HSE run on B1 MgO, P_O, charge 0, spin 1/2, about D3d symmetry, nucleus: O with 6 Mg at 2.06 to 2.15 Å, 3.08 Å from the atom with the most spin, mean of 6 alike finished: isotropic hyperfine interaction with the oxygen-17 nucleus = 2.27 MHz, ¹⁷O dipolar hyperfine coupling T (A∥ = a_iso + 2T) = -0.07 MHz, e²qQ/h for ¹⁷O = 1.16 MHz, η = 0.58, atomic spin population (Voronoi partitioning) = -0.002 electrons, PAW-sphere p spin population of the atom = -0.001 electrons
r²SCAN run on wurtzite Al0.67Sc0.33N doped with 12.5% In on the cation sites, 0 GPa, one Al26Sc16In6N48 quasirandom supercell, lowest of the unconstrained ferroelectric switching paths found, 48 formula units (remark: not checked against measurements) finished: polarization switching barrier = 74.9 meV per formula unit
r²SCAN run on amorphous In-Zn oxide (In:Zn = 1:2), In atom (bonded to 5 O at 2.09 to 2.31 Å), defect-free, quenched sample 1 (remark: such values missed their lab check, which had only other elements; a learned potential made the glass) finished: nuclear quadrupole interaction constant C_Q(¹¹⁵In) = -151 MHz, quadrupole asymmetry parameter η = 0.87
r2SCAN with semicore states run on am-InGaZnO4, O atom (bonded to 2 In and 1 Ga at 1.88 to 2.22 Å), pristine, quenched model 1 (remark: such values missed their lab check; a learned potential made the glass) finished: ¹⁷O quadrupole coupling C_Q (eQV_zz/h) = 4.20 MHz